Relaxed structures from a DFT study of atomic Cl adsorbed on Si-terminated NiSi2(111) precovered with 13.0 Si per nm²

They can include metastable forms and reference structures, such as a clean host or a free molecule. Learned potentials proposed many of the starting structures, and made any amorphous part.

A slab (ClNi36Si87), relaxed in rev-vdW-DF2 with the first 54 atoms held:
124
Lattice="11.5344 0 0 -5.7672 9.9891 0 0 0 30" pbc="T T F"
Si 0 2.22 6
Si 3.845 2.22 6
Si 7.69 2.22 6
Si -1.922 5.55 6
Si 1.922 5.55 6
Si 5.767 5.55 6
Si -3.845 8.879 6
Si 0 8.879 6
Si 3.845 8.879 6
Ni 1.922 1.11 6.785
Ni 5.767 1.11 6.785
Ni 9.612 1.11 6.785
Ni 0 4.44 6.785
Ni 3.845 4.44 6.785
Ni 7.69 4.44 6.785
Ni -1.922 7.769 6.785
Ni 1.922 7.769 6.785
Ni 5.767 7.769 6.785
Si 0 0 7.57
Si 3.845 0 7.57
Si 7.69 0 7.57
Si -1.922 3.33 7.57
Si 1.922 3.33 7.57
Si 5.767 3.33 7.57
Si -3.845 6.659 7.57
Si 0 6.659 7.57
Si 3.845 6.659 7.57
Si 1.922 1.11 9.139
Si 5.767 1.11 9.139
Si 9.612 1.11 9.139
Si 0 4.44 9.139
Si 3.845 4.44 9.139
Si 7.69 4.44 9.139
Si -1.922 7.769 9.139
Si 1.922 7.769 9.139
Si 5.767 7.769 9.139
Ni 0 0 9.924
Ni 3.845 0 9.924
Ni 7.69 0 9.924
Ni -1.922 3.33 9.924
Ni 1.922 3.33 9.924
Ni 5.767 3.33 9.924
Ni -3.845 6.659 9.924
Ni 0 6.659 9.924
Ni 3.845 6.659 9.924
Si 0 2.22 10.709
Si 3.845 2.22 10.709
Si 7.69 2.22 10.709
Si -1.922 5.55 10.709
Si 1.922 5.55 10.709
Si 5.767 5.55 10.709
Si -3.845 8.879 10.709
Si 0 8.879 10.709
Si 3.845 8.879 10.709
Si 3.871 0.003 12.28
Si -1.899 3.321 12.279
Si 1.941 3.314 12.277
Si 5.803 3.312 12.276
Si -3.816 6.649 12.282
Si 0.019 6.646 12.286
Si 3.872 6.636 12.27
Si -5.743 9.987 12.278
Si 1.946 9.983 12.281
Ni 1.947 5.532 13.05
Ni 5.797 5.53 13.044
Ni 3.871 8.853 13.023
Ni 0.016 2.221 13.088
Ni 3.873 2.228 13.072
Ni 7.727 2.215 13.083
Ni -1.898 5.541 13.08
Ni -3.81 8.873 13.057
Ni 0.016 8.866 13.061
Si 1.949 1.104 13.85
Si 5.797 1.101 13.843
Si 1.949 7.763 13.833
Si 5.794 7.762 13.826
Si 9.639 1.066 13.87
Si 0.024 4.438 13.888
Si 3.873 4.443 13.863
Si 7.718 4.431 13.881
Si -1.897 7.766 13.886
Si 3.885 2.221 15.421
Si 7.758 2.184 15.447
Si 1.951 5.508 15.394
Si 5.827 5.502 15.392
Si 3.888 8.828 15.39
Si -3.828 8.891 15.419
Si 0.062 8.885 15.423
Si 0.016 2.195 15.451
Si -1.881 5.538 15.453
Ni 1.946 7.705 16.132
Ni 5.829 7.699 16.122
Ni 9.659 0.977 16.208
Ni 1.953 1.093 16.179
Ni 5.82 1.089 16.171
Ni 3.892 4.446 16.23
Ni 7.74 4.429 16.247
Ni -1.882 7.768 16.228
Ni 0.04 4.445 16.253
Si 3.888 0.033 16.935
Si 9.657 3.157 16.877
Si 1.974 3.322 16.977
Si 5.804 3.314 16.977
Si -3.812 6.676 16.967
Si 0.05 6.687 16.973
Si 3.889 6.702 16.958
Si 0.013 0.064 17.226
Si 7.77 0.069 17.232
Si 1.981 8.011 18.484
Si 5.809 8.008 18.473
Si 1.808 1.275 18.597
Si 5.981 1.272 18.594
Si 3.899 4.699 18.635
Si -1.874 8.019 18.637
Si 0.154 4.83 18.72
Si 7.636 4.825 18.715
Si -1.871 3.698 19.125
Si 3.901 0.313 19.43
Si 1.988 3.538 19.538
Si 5.813 3.532 19.536
Si 3.898 6.996 19.525
Si -3.85 7.059 19.619
Si 0.103 7.065 19.632
Cl 9.665 2.281 20.651

A slab (ClNi36Si87), relaxed in rev-vdW-DF2 with the first 54 atoms held:
124
Lattice="11.5344 0 0 -5.7672 9.9891 0 0 0 30" pbc="T T F"
Si 0 2.22 6
Si 3.845 2.22 6
Si 7.69 2.22 6
Si -1.922 5.55 6
Si 1.922 5.55 6
Si 5.767 5.55 6
Si -3.845 8.879 6
Si 0 8.879 6
Si 3.845 8.879 6
Ni 1.922 1.11 6.785
Ni 5.767 1.11 6.785
Ni 9.612 1.11 6.785
Ni 0 4.44 6.785
Ni 3.845 4.44 6.785
Ni 7.69 4.44 6.785
Ni -1.922 7.769 6.785
Ni 1.922 7.769 6.785
Ni 5.767 7.769 6.785
Si 0 0 7.57
Si 3.845 0 7.57
Si 7.69 0 7.57
Si -1.922 3.33 7.57
Si 1.922 3.33 7.57
Si 5.767 3.33 7.57
Si -3.845 6.659 7.57
Si 0 6.659 7.57
Si 3.845 6.659 7.57
Si 1.922 1.11 9.139
Si 5.767 1.11 9.139
Si 9.612 1.11 9.139
Si 0 4.44 9.139
Si 3.845 4.44 9.139
Si 7.69 4.44 9.139
Si -1.922 7.769 9.139
Si 1.922 7.769 9.139
Si 5.767 7.769 9.139
Ni 0 0 9.924
Ni 3.845 0 9.924
Ni 7.69 0 9.924
Ni -1.922 3.33 9.924
Ni 1.922 3.33 9.924
Ni 5.767 3.33 9.924
Ni -3.845 6.659 9.924
Ni 0 6.659 9.924
Ni 3.845 6.659 9.924
Si 0 2.22 10.709
Si 3.845 2.22 10.709
Si 7.69 2.22 10.709
Si -1.922 5.55 10.709
Si 1.922 5.55 10.709
Si 5.767 5.55 10.709
Si -3.845 8.879 10.709
Si 0 8.879 10.709
Si 3.845 8.879 10.709
Si 3.87 0.001 12.286
Si -1.895 3.311 12.28
Si 1.945 3.313 12.284
Si 5.802 3.306 12.278
Si 0.022 6.649 12.277
Si 3.875 6.648 12.264
Si -3.813 6.659 12.277
Si -5.735 9.988 12.279
Si 1.946 9.954 12.276
Ni 7.727 2.172 13.046
Ni 1.951 5.542 13.032
Ni 5.793 5.544 13.04
Ni 3.888 8.859 13.034
Ni 0.016 2.221 13.093
Ni 3.879 2.227 13.091
Ni -1.888 5.549 13.072
Ni -3.809 8.869 13.065
Ni 0.007 8.855 13.067
Si 7.718 4.406 13.733
Si 5.803 1.08 13.844
Si 3.866 4.453 13.841
Si 1.96 7.772 13.828
Si 1.941 1.098 13.857
Si 9.649 1.063 13.892
Si 0.033 4.441 13.863
Si -1.897 7.766 13.908
Si 5.798 7.767 13.856
Si 7.776 2.097 15.416
Si 3.888 2.213 15.441
Si -1.891 5.512 15.437
Si 1.948 5.505 15.376
Si 5.847 5.491 15.376
Si 3.919 8.833 15.417
Si -3.816 8.88 15.437
Si 0.061 8.852 15.44
Si -0.009 2.206 15.477
Ni 7.751 4.308 15.977
Ni 1.975 7.682 16.109
Ni 5.821 1.048 16.174
Ni 9.67 0.993 16.245
Ni 1.941 1.092 16.18
Ni 0.037 4.446 16.205
Ni 3.879 4.459 16.192
Ni 5.878 7.668 16.169
Ni -1.896 7.735 16.266
Si 5.832 3.314 16.82
Si 3.881 0.023 16.921
Si 1.967 3.332 16.933
Si 7.744 6.488 16.888
Si 9.621 3.239 16.954
Si 0.072 6.671 16.961
Si 3.905 6.704 16.954
Si 0.02 0.092 17.256
Si 7.779 0.186 17.365
Si 1.963 8.038 18.44
Si 5.797 8.049 18.489
Si 1.851 1.323 18.616
Si 6.03 1.407 18.624
Si 3.86 4.772 18.641
Si -1.855 8.103 18.648
Si -0.032 4.774 18.66
Si 7.86 5.119 18.905
Si 5.933 3.745 19.205
Si -1.946 3.516 19.314
Si 3.973 0.405 19.396
Si 1.915 3.621 19.435
Si 0.09 7.031 19.542
Si 3.868 7.066 19.521
Si -3.837 7.318 19.712
Cl -3.926 7.956 21.707

A slab (ClNi36Si87), relaxed in rev-vdW-DF2 with the first 54 atoms held:
124
Lattice="11.5344 0 0 -5.7672 9.9891 0 0 0 30" pbc="T T F"
Si 0 2.22 6
Si 3.845 2.22 6
Si 7.69 2.22 6
Si -1.922 5.55 6
Si 1.922 5.55 6
Si 5.767 5.55 6
Si -3.845 8.879 6
Si 0 8.879 6
Si 3.845 8.879 6
Ni 1.922 1.11 6.785
Ni 5.767 1.11 6.785
Ni 9.612 1.11 6.785
Ni 0 4.44 6.785
Ni 3.845 4.44 6.785
Ni 7.69 4.44 6.785
Ni -1.922 7.769 6.785
Ni 1.922 7.769 6.785
Ni 5.767 7.769 6.785
Si 0 0 7.57
Si 3.845 0 7.57
Si 7.69 0 7.57
Si -1.922 3.33 7.57
Si 1.922 3.33 7.57
Si 5.767 3.33 7.57
Si -3.845 6.659 7.57
Si 0 6.659 7.57
Si 3.845 6.659 7.57
Si 1.922 1.11 9.139
Si 5.767 1.11 9.139
Si 9.612 1.11 9.139
Si 0 4.44 9.139
Si 3.845 4.44 9.139
Si 7.69 4.44 9.139
Si -1.922 7.769 9.139
Si 1.922 7.769 9.139
Si 5.767 7.769 9.139
Ni 0 0 9.924
Ni 3.845 0 9.924
Ni 7.69 0 9.924
Ni -1.922 3.33 9.924
Ni 1.922 3.33 9.924
Ni 5.767 3.33 9.924
Ni -3.845 6.659 9.924
Ni 0 6.659 9.924
Ni 3.845 6.659 9.924
Si 0 2.22 10.709
Si 3.845 2.22 10.709
Si 7.69 2.22 10.709
Si -1.922 5.55 10.709
Si 1.922 5.55 10.709
Si 5.767 5.55 10.709
Si -3.845 8.879 10.709
Si 0 8.879 10.709
Si 3.845 8.879 10.709
Si 3.87 0.001 12.28
Si -1.894 3.318 12.278
Si 1.941 3.317 12.273
Si 5.806 3.316 12.28
Si -3.811 6.645 12.286
Si 3.875 6.645 12.267
Si 0.024 6.65 12.283
Si -5.742 9.983 12.272
Si 1.947 9.984 12.276
Ni 5.797 5.539 13.047
Ni 3.868 8.864 13.025
Ni 0.018 2.211 13.084
Ni 3.874 2.229 13.079
Ni 7.734 2.211 13.078
Ni -1.888 5.537 13.081
Ni 1.951 5.54 13.051
Ni -3.814 8.864 13.053
Ni 0.019 8.87 13.062
Si 1.946 1.091 13.834
Si 5.811 1.102 13.838
Si 1.957 7.772 13.835
Si 5.784 7.77 13.83
Si 9.64 1.073 13.892
Si 0.032 4.431 13.872
Si 7.721 4.428 13.859
Si 3.876 4.45 13.856
Si -1.893 7.763 13.867
Si 0.001 2.191 15.443
Si 3.895 2.219 15.412
Si 1.955 5.536 15.388
Si 5.829 5.507 15.396
Si -3.822 8.87 15.417
Si 0.071 8.889 15.422
Si 3.899 8.855 15.4
Si 7.786 2.186 15.453
Si -1.869 5.518 15.452
Ni 1.962 7.736 16.136
Ni 5.826 7.704 16.127
Ni 9.671 1.014 16.246
Ni 1.952 1.063 16.173
Ni 5.837 1.099 16.159
Ni 0.05 4.434 16.243
Ni 7.749 4.417 16.202
Ni 3.893 4.465 16.242
Ni -1.869 7.747 16.199
Si 1.983 3.285 16.803
Si 3.907 0.015 16.881
Si -3.809 6.651 16.943
Si 9.66 3.228 17.004
Si 5.814 3.323 16.96
Si 0.068 6.673 16.957
Si 3.885 6.713 16.976
Si 7.765 0.083 17.243
Si 0.017 0.092 17.284
Si 1.971 8.012 18.498
Si 5.794 8.001 18.481
Si 5.963 1.293 18.597
Si 1.802 1.38 18.579
Si 7.799 4.702 18.647
Si -1.903 8.024 18.609
Si -0.077 4.724 18.68
Si 3.885 4.699 18.652
Si 3.866 0.319 19.345
Si -1.908 3.353 19.382
Si 1.888 3.636 19.443
Si 5.861 3.571 19.477
Si -3.846 6.958 19.512
Si 0.048 6.988 19.517
Si 3.888 6.998 19.54
Cl 1.982 3.588 21.553

A slab (Ni36Si87), relaxed in rev-vdW-DF2 with the first 54 atoms held:
123
Lattice="11.5344 0 0 -5.7672 9.9891 0 0 0 30" pbc="T T F"
Si 0 2.22 6
Si 3.845 2.22 6
Si 7.69 2.22 6
Si -1.922 5.55 6
Si 1.922 5.55 6
Si 5.767 5.55 6
Si -3.845 8.879 6
Si 0 8.879 6
Si 3.845 8.879 6
Ni 1.922 1.11 6.785
Ni 5.767 1.11 6.785
Ni 9.612 1.11 6.785
Ni 0 4.44 6.785
Ni 3.845 4.44 6.785
Ni 7.69 4.44 6.785
Ni -1.922 7.769 6.785
Ni 1.922 7.769 6.785
Ni 5.767 7.769 6.785
Si 0 0 7.57
Si 3.845 0 7.57
Si 7.69 0 7.57
Si -1.922 3.33 7.57
Si 1.922 3.33 7.57
Si 5.767 3.33 7.57
Si -3.845 6.659 7.57
Si 0 6.659 7.57
Si 3.845 6.659 7.57
Si 1.922 1.11 9.139
Si 5.767 1.11 9.139
Si 9.612 1.11 9.139
Si 0 4.44 9.139
Si 3.845 4.44 9.139
Si 7.69 4.44 9.139
Si -1.922 7.769 9.139
Si 1.922 7.769 9.139
Si 5.767 7.769 9.139
Ni 0 0 9.924
Ni 3.845 0 9.924
Ni 7.69 0 9.924
Ni -1.922 3.33 9.924
Ni 1.922 3.33 9.924
Ni 5.767 3.33 9.924
Ni -3.845 6.659 9.924
Ni 0 6.659 9.924
Ni 3.845 6.659 9.924
Si 0 2.22 10.709
Si 3.845 2.22 10.709
Si 7.69 2.22 10.709
Si -1.922 5.55 10.709
Si 1.922 5.55 10.709
Si 5.767 5.55 10.709
Si -3.845 8.879 10.709
Si 0 8.879 10.709
Si 3.845 8.879 10.709
Si 3.872 0.002 12.283
Si -1.897 3.316 12.281
Si 1.942 3.315 12.28
Si 5.805 3.313 12.28
Si -3.814 6.648 12.281
Si 0.022 6.646 12.284
Si 3.875 6.642 12.269
Si -5.741 9.984 12.275
Si 1.948 9.98 12.278
Ni 1.951 5.539 13.047
Ni 5.799 5.535 13.044
Ni 3.874 8.861 13.025
Ni 0.017 2.212 13.082
Ni 3.874 2.227 13.074
Ni 7.729 2.206 13.08
Ni -1.895 5.539 13.074
Ni -3.811 8.868 13.052
Ni 0.02 8.863 13.058
Si 1.945 1.097 13.843
Si 5.802 1.095 13.839
Si 1.956 7.769 13.832
Si 5.792 7.766 13.829
Si 9.642 1.071 13.888
Si 0.027 4.432 13.862
Si 3.875 4.444 13.851
Si 7.72 4.424 13.856
Si -1.895 7.765 13.873
Si 3.886 2.215 15.421
Si -1.88 5.526 15.441
Si 1.952 5.512 15.393
Si 5.831 5.505 15.392
Si 3.894 8.842 15.396
Si -3.821 8.879 15.414
Si 0.064 8.876 15.421
Si 0.003 2.19 15.455
Si 7.776 2.178 15.454
Ni 1.957 7.716 16.133
Ni 5.831 7.707 16.129
Ni 9.663 1.001 16.237
Ni 1.954 1.083 16.165
Ni 5.819 1.082 16.16
Ni 0.033 4.433 16.206
Ni 3.893 4.446 16.214
Ni 7.749 4.413 16.201
Ni -1.879 7.756 16.208
Si 3.89 0.022 16.917
Si 1.964 3.314 16.937
Si 5.814 3.308 16.939
Si -3.809 6.644 16.947
Si 0.057 6.659 16.949
Si 9.659 3.22 16.988
Si 3.891 6.692 16.96
Si 0.019 0.048 17.232
Si 7.766 0.06 17.235
Si 1.983 7.985 18.494
Si 5.811 7.977 18.488
Si 1.829 1.244 18.58
Si 5.971 1.248 18.583
Si -0.029 4.681 18.649
Si 3.901 4.666 18.632
Si 7.827 4.678 18.647
Si -1.873 7.988 18.617
Si 3.904 0.268 19.418
Si -1.869 3.327 19.365
Si 1.927 3.531 19.442
Si 5.878 3.53 19.441
Si -3.825 6.933 19.516
Si 0.082 6.937 19.518
Si 3.897 6.958 19.525
